Computed values

We ran PBE+D3(BJ) on trigonal ReMoS2Se2 (space group P3m1) and found that its average volume per atom is 18 Å³/atom.